compound & system & theory & remark & result \\
\hline
CCCHO adsorbed on Ru(10-15) & - & rev-vdW-DF2 & - & nearest surface Ru distance from adsorbate C 2.00 Å; nearest surface Ru distance from adsorbate O 2.13 Å; longest intra-adsorbate C-C bond length 1.44 Å; intra-adsorbate C–H bond length 1.10 Å; intra-adsorbate C–O bond length 1.31 Å \\
α-cristobalite SiO$_2$(101) surface with 4.9 single silanol groups per nm² & band of the scissor of SiH2 bonded to I and O (one mode per cell) at the reacting site before the step O-SiH2I* + H2O → O-SiH2(OH)* + HI (earlier: SiH2I2 binds at O-H and loses I as HI), computational cell 1.6 nm² in area & PBEsol & such values missed their lab check in r2SCAN+rVV10 & harmonic vibrational wavenumber ν̃ 910 cm^-1 \\
bare (-111) surface of monoclinic ZrO$_2$ & etch step *ZrF + HF(g) → *ZrF-F + H (on 1 O) (HF splitting its H-F bond; once the site has reacted with 1 HF), periodic surface cell, 1.33 nm² in area & HSE06-D3(BJ)//r²SCAN+rVV10 & not checked against measurements; a higher saddle may lie on the way; the saddle covers only a later part of the step & activation energy from the initial state 0.13 eV; TS energy relative to separated reactants -1.38 eV; overall barrier (largest rise from any state to a later one) 0.13 eV \\
dissociative (e,2e) reaction of gas-phase AgBr yielding Ag⁺ and atomic Br & - & B2GP-PLYP-D3(BJ)//ωB97X-D3(BJ) & not checked against measurements; includes a large, rough spin-orbit shift & thermodynamic energy threshold E$_{thr}$ at 0 K 10.29 eV \\
amorphous Si2N2O with 1.7 NH2, 3.4 OH and 3.4 NH per nm² & reaction N-H* + SiH4 → N-SiH3* + H2, 1.18 nm² cell, gas at 10 Pa & transition-state theory on HSE06-D3(BJ)//r²SCAN+rVV10 & r2SCAN+rVV10 missed its lab check on sticking probabilities; its edge-sharing tetrahedra may be unusually reactive; one patch of a glass that a learned potential made; the slab has a lower form; with estimated vibrations & log10(net TOF / s⁻¹) at 150 °C, without competing reactions -13.0; log10(net TOF / s⁻¹) at 250 °C, without competing reactions -10.4; log10(net TOF / s⁻¹) at 350 °C, without competing reactions -8.6; log10(net TOF / s⁻¹) at 450 °C, without competing reactions -7.3 \\
breaking of the Si-N bond by F⁻(aq) in silicon nitride modeled as the cluster Si(NH$_2$)$_3$-NHSi(NH$_2$)$_3$ & associative attack at 1 molar etchant, with 3 more water molecules included explicitly & LC-ωPBE-D3(BJ)/SMD//B3LYP-D4 & this method missed its lab check; ωB97M-V's Si-N barriers are far below those from measured etch rates & Δ‡G at 25 °C (greatest increase from the reactants or any preceding local minimum) 81.7 kJ/mol; log₁₀(k$_{TST}$/s⁻¹) per bond (25 °C, [etchant] = 1 M) -1.5 \\
two-atom system of uncharged S and Pt in free space & lowest state found, E(AB) − E(A) − E(B) & scalar-relativistic PBE0 & not checked against measurements; lacks spin-orbit coupling, which matters here & potential energy of interaction with the atoms 1 Å apart 127.3 eV; potential energy of interaction with the atoms 1.1 Å apart 76.90 eV; potential energy of interaction with the atoms 1.2 Å apart 46.02 eV; potential energy of interaction with the atoms 1.3 Å apart 26.68 eV; potential energy of interaction with the atoms 1.4 Å apart 14.38 eV; potential energy of interaction with the atoms 1.5 Å apart 6.535 eV \\
Σ17 symmetric tilt CSL boundary with GB plane (223) and rotation axis [1-10] in fcc Ir & - & LAK + Landauer transport & the same calculation in r2SCAN missed its lab check & specific resistance (resistance × area) 0.563 fΩ m²; 1 − T̄ (T̄ = mean electron transmission probability) 51.9 %; areal Landauer conductance 0.9204 ×10¹⁵ S/m² \\
the reaction O2* → 2 O* on Al-terminated RuAl(100) precovered with 16.7 O per nm² & 1.07 nm² cell & harmonic transition-state theory on r²SCAN+rVV10//rev-vdW-DF2 & the same calculation in rev-vdW-DF2 missed its lab check on clean surfaces' barriers; the layer has a lower arrangement that the search missed; the barrier may be too high, as the path starts above the reactants' lowest state; the surface itself rearranges; counts from the reactant's rearranged layer; the top may be too high, as its layer is in a higher form than the reactant's; any barrier to entering the layer is left out; no saddle was found on the path & log10 of the reactive uptake coefficient at 300 °C, excluding site blocking by the layer 0.0 \\
β-Si$_3$N$_4$ (0001) surface with NH$_2$ and NH densities of 6.0 and 6.0 nm⁻², respectively & reaction N-H* + B2H6 → N-B2H5* + H2 (first ligand exchange), slab model with a 1.50 nm² lateral cell & ωB97M-V//r²SCAN+rVV10 & not checked against measurements; other bonds change too & overall reaction energy, from separated reactants to separated products -0.64 eV; reaction energy to the adsorbed product state, referenced to the separated reactants, before desorption -0.71 eV; product desorption energy 0.07 eV \\
the gas-phase reaction ReCl4 → ReCl3 + Cl & - & ωB97M-V//PBE0-D3(BJ) & a ground state's spin is unsure & bond dissociation energy at 298 K (as an enthalpy) 306.1 kJ/mol; ΔG (298 K, 1 bar) 265 kJ/mol; ΔG (500 K, 1 bar) 236 kJ/mol; ΔG (700 K, 1 bar) 207 kJ/mol \\
Br/Al(111) with 1.2 Br atoms nm⁻² adsorbed on the originally clean surface & removal of one surface atom as AlBr(g), periodic surface cell, 0.83 nm² in area & r²SCAN+rVV10 & not checked against measurements; an upper bound & lowest removal energy found among the sites, with any ligands supplied by the surface 2.78 eV \\
gaseous SiH3(OCH2CF3) & name: (2,2,2-trifluoroethoxy)silane & ωB97X-D3(BJ) & - & E$_{ZPE}$ 2.013 eV \\
tetragonal ZrO$_2$:Y,Nb (P42/nmc, 6.25% Y and 6.25% Nb relative to all cations) & lattice-matched to the polar phase's (001) plane under 0% biaxial strain, own minimum-energy orientation, cation disorder from a single Zr$_{28}$Y$_2$Nb$_2$O$_{64}$ SQS & r²SCAN+rVV10 & - & average Bader charge of Y 2.26 e; average Bader charge of Zr 2.69 e; average Bader charge of Nb 2.84 e; average Bader charge of O -1.34 e \\
In/Nb co-substituted Pca2₁ ZrO$_2$ (In on 3.12% of cation sites, Nb on 3.12% of cation sites) & zero external stress, single Zr$_{30}$InNbO$_{64}$ SQS cell, lowest-lying free (unconstrained) switching path found, 32-f.u. cell & r²SCAN+rVV10 & not checked against measurements & polarization switching barrier 36.8 meV per formula unit \\
gas-phase dissociative ionization e⁻ + SnMe(vinyl) → SnMe + C2H3⁺ + 2 e⁻ & - & PBE0-D3(BJ)//ωB97X-D3(BJ) & not checked against measurements & thermodynamic energy threshold E$_{thr}$ at 0 K 11.41 eV \\
thermal ALD of Mo on Mo(110) from Mo(C6H6)(CO)3, then HCOOH & doses: 10 Pa for 2 s then 100 Pa for 10 s, with 5 s purges & a mean-field microkinetic model on RPBE//rev-vdW-DF2 (worse than guessing on published processes) & this model missed its lab check; the model has no sink for the precursor's carbon, so any that stays limits growth; saturation is unsure, as dense layers rebuild the surface; unlimited, CVD-like growth from an endless supply of gas, with solid C favoured & net areal density of Mo atoms added per cycle at 200 °C 70 atoms/nm² \\
amorphous Ga-Zn oxide (Ga:Zn = 5:1) & Ga atom (bonded to 5 O at 1.87 to 2.11 Å), defect-free, quenched sample 2 & r2SCAN & such values missed their lab check; a learned potential made the glass & C_Q (e²qQ/h) of ⁷¹Ga 11.4 MHz; quadrupolar asymmetry 0.58 \\
gas-phase dissociation BCl2(NMe3) → BCl(NMe3) + Cl & - & B2GP-PLYP-D3(BJ)//ωB97X-D3(BJ) & not checked against measurements & BDE at 0 K 4.41 eV \\
TS1 for Si–Ge bond cleavage in Si(GeH$_3$)$_3$-GeH$_3$ (SiGe cluster model) by aqueous HF$_2$⁻ & 3 further explicit waters, etchant at 1 mol/L, associative path; at this point: Si-F forms and 2 H transfers & B3LYP-D4/C-PCM & - & length of the Si–Ge bond to the leaving group 2.392 Å; imaginary frequency magnitude 74 cm^-1; incipient Si–F bond length 2.053 Å; angle between the forming bond and the leaving-group bond 82 deg \\
hydroxylated monoclinic HfO$_2$(-111) surface (2.3 terminal OH/nm², 2.3 bridging OH/nm²) & surface O atom (bonded to 3 Hf, and to Hf of the adsorbate; 1.3 Å below the adsorbate-free surface's top heavy atom) beside reacted HfCl4 (split into Cl3Hf (on Hf and O) and Cl (on Hf)), θ = 0.76 nm⁻² & r²SCAN+rVV10 & other products may be lower & shortest O-Hf bond distance 2.25 Å; longest O–Hf bond length 2.30 Å; distance from surface O to the bonded Hf atom of the adsorbate 2.13 Å \\
WCl⁺ + OH⁻ channel in the electron-impact ion-pair dissociation of gas-phase WCl(OH) & - & CCSD(T)//ωB97X-D3(BJ) & not checked against measurements; a ground state's spin is unsure & thermodynamic energy threshold E$_{thr}$ at 0 K 11.24 eV \\
first TS of Al-O cleavage (Al$_2$O$_3$ cluster model Al(OH)$_2$(H$_2$O)-OAl(OH)$_2$(H$_2$O), etching species Cl⁻, aqueous) & 3 further explicit waters, etchant at 1 mol/L, a path on which the metal first binds the new group; at this point: Al-Cl forms & ωB97M-V/SMD//B3LYP-D4 & - & Al-O Wiberg bond order (bond to the leaving group) 0.41; IAO partial charge of the central Al 1.43 e; IAO charge on the leaving O -0.91 e; Wiberg index for the partially formed Al-Cl bond 0.33 \\
V_O in TiN(001)/m-ZrO$_2$(010)/TiN(001) with 5.5 additional O/nm² & in m-ZrO$_2$, 4.6 Å from the outermost atomic plane of the electrode at interface 1, coordinated by 3 Zr, 9.2×10¹³ cm⁻² & HSE06 & one site in one model; includes a wider rearrangement of the stack; not checked against measurements & E$_{form}$ (E$_F$ = electrode Fermi level, μ referenced to molecular O$_2$) 4.30 eV; scavenging energy to move this site's O into the electrode (negative if favourable), on an inner site of the electrode's N, which is pushed towards the interface or into it 3.38 eV; E$_{scav}$(O), this site → pre-existing V_N in the electrode (negative = exothermic) -0.15 eV; interface segregation energy of O from this site, nearer interface (negative if favourable) 2.36 eV \\